{"formula": "AlIn3Sc4N8", "sg": "Pmm2, no. 25", "case": "neutral In-site vacancy (site 2 of 2), simulation box of 32 atoms", "xc": "r²SCAN", "mean outward shift of the defect site's first shell of neighbours [Å]": 0.143, "largest shift of a host atom [Å]": 0.167}
{"formula": "PdTi2Si2", "sg": "P4/mbm, no. 127", "case": "neutral Si-on-Ti antisite, simulation box of 30 atoms", "xc": "r²SCAN", "mean outward shift of the defect site's first shell of neighbours [Å]": 0.003, "largest shift of a host atom [Å]": 0.147}
{"formula": "Pb7Se3Te4", "sg": "Cm, no. 8", "case": "neutral Te-on-Pb antisite (site 7 of 7), simulation box of 42 atoms", "xc": "r²SCAN", "mean outward shift of the defect site's first shell of neighbours [Å]": -0.006, "largest shift of a host atom [Å]": 0.229}
{"formula": "CaPtAuAl2", "sg": "P4/nmm", "case": "neutral Al vacancy (5-fold site), 30-atom cell", "xc": "r²SCAN", "mean outward shift of the defect site's first shell of neighbours [Å]": -0.066, "largest shift of a host atom [Å]": 0.144}